According to r2SCAN+rVV10, Pt(111) on top of Ta$_{2}$O$_{5}$(111) has an interfacial spacing d of 1.95 Å.
At the r2SCAN level, substitutional Ge at the SiO$_{2}$/Si(111) interface, Si site, abrupt interface model (sheet concentration of 1.95×10¹⁴ atoms/cm²) (remark: an idealized interface; this method failed its lab check) shows an E$_{seg}$ (from bulk Si) of -0.09 eV and a ΔV$_{dopant}$ (electron energy, SiO$_{2}$ − Si) of -0.03 eV.
At the r2SCAN with hybrid band edges level, an a-SrO/Ge gate stack (remark: a learned potential made the glass; this method failed its lab check) shows an electron injection barrier of 1.593 eV and a hole injection barrier of 1.914 eV.
According to r2SCAN+rVV10, Pd(001) on top of TaSi$_{2}$(10$\bar{1}$1) has an interfacial spacing d of 0.73 Å.
At the r2SCAN+rVV10 level, AuSn(10$\bar{1}$0) [P6$_{3}$/mmc]/VFeSb(100) [F$\bar{4}$3m] shows a minimum atom–atom distance between film and substrate of 2.61 Å and a dipole potential step across the interface of 0.61 eV.
According to r2SCAN+rVV10, Au(001) on top of MoO$_{2}$($\bar{1}$01) has a W$_{sep}$ of 0.59 J m⁻², an interfacial work of adhesion (bounded above by 2γ of the metal) of 0.59 J m⁻², a wetting angle of 125 ° and an interfacial spacing d of 2.31 Å.
According to r2SCAN, a film of Gd$_{5}$Si$_{3}$ on 6H-SiC(0001) has a γ$_{int}$ of 1.55 J m⁻².
According to r2SCAN+rVV10, Pm-3m LiTl(111) on P63/mmc Li3P(0001) (remark: this method failed a lab check: work of separation) has a W$_{sep}$ of 0.74 J m⁻².
At the HSE06 level, the ZnSiAs$_{2}$(110) [I$\bar{4}$2d]/AlInP$_{2}$(100) [P$\bar{4}$m2] [zincblende (110)] heterointerface, fit 2 (remark: not checked against measurements) shows a valence band lineup (ZnSiAs$_{2}$ measured from AlInP$_{2}$) of 0.51 eV and a conduction band lineup (ZnSiAs$_{2}$ measured from AlInP$_{2}$) of 0.02 eV.
At the r2SCAN+rVV10 with HSE06 band edges level, Ga$_{2}$AsP(100) [P$\bar{4}$m2] [zincblende (110)] with a Pd(110) [Fm$\bar{3}$m] overlayer (remark: this method failed a lab check: a barrier's change between two metals on one substrate) shows an electron Schottky barrier of 1.12 eV and a hole Schottky barrier of 0.64 eV.
At the HSE06+SOC level, In0.3125Ga0.6875As/InAs0.5P0.5 on InP(110) shows a conduction band lineup (InAs$_{0.5}$P$_{0.5}$ measured from In$_{0.3125}$Ga$_{0.6875}$As) of 0.173 eV, a valence band lineup (In$_{0.3125}$Ga$_{0.6875}$As measured from InAs$_{0.5}$P$_{0.5}$) of 0.150 eV, a theoretical energy gap of In$_{0.3125}$Ga$_{0.6875}$As of 0.537 eV and a theoretical energy gap of InAs$_{0.5}$P$_{0.5}$ of 0.860 eV.
At the r2SCAN+rVV10 with HSE06 band edges level, a vertical PtSe$_{2}$/WS$_{2}$ heterostructure of monolayers (remark: this method failed a lab check: barrier for holes) shows a valence band lineup (WS$_{2}$ measured from PtSe$_{2}$) of 0.006 eV.
According to r2SCAN+rVV10 with HSE06 band edges, the InVO$_{4}$(010) [Cmcm]/Al$_{4}$C$_{3}$(0001) [R$\bar{3}$m] heterointerface has a valence band lineup (InVO$_{4}$ measured from Al$_{4}$C$_{3}$) of -3.54 eV and a conduction band lineup (InVO$_{4}$ measured from Al$_{4}$C$_{3}$) of -1.03 eV.
At the r2SCAN+rVV10 with HSE06 band edges level, Ga$_{2}$Te$_{5}$(101) [I4/m] with a Cu$_{6}$Sn$_{5}$(110) [C2/c] overlayer (remark: this method failed a lab check: a barrier's change between two metals on one substrate) shows an electron Schottky barrier of 0.68 eV and a hole Schottky barrier of 0.81 eV.
At the r2SCAN+rVV10 level, P63/m Ti3Se4(10-10) on P-4m2 InGaAs2(100) [zincblende (110)] shows a minimum atom–atom distance between film and substrate of 2.38 Å and a dipole potential step across the interface of -0.99 eV.
At the r2SCAN+rVV10 level, I4/mmm TiAl3(001) on Amm2 BaTiO3(010) (remark: this method failed a lab check: work of separation) shows a W$_{sep}$ of 1.68 J m⁻².